Calculations on a regular Si-Si bond with added H and OH near the interface of SiO2 on Si0.75Ge0.25(001) strained to Si (1.6 Å deep in Si0.75Ge0.25, measured from interface 1) with HISS (remark: one site in one model; a lower structure may be missing; its depth differs with its charge; not checked against measurements) yield a binding energy (positive if bound) relative to a free H atom and a free OH radical (charge +2 before and after) of 6.27 eV, a binding energy (positive if bound) relative to a free H atom and a free OH radical (charge +1 before and after) of 6.02 eV, a binding energy (positive if bound) relative to a free H atom and a free OH radical (charge 0 before and after) of 5.46 eV, a binding energy (positive if bound) relative to a free H atom and a free OH radical (Fermi level at the VBM of Si0.75Ge0.25) of 5.46 eV, a binding energy (positive if bound) relative to a free H atom and a free OH radical (Fermi level at mid-gap of Si0.75Ge0.25) of 5.46 eV and a binding energy (positive if bound) relative to a free H atom and a free OH radical (Fermi level at the CBM of Si0.75Ge0.25) of 5.46 eV.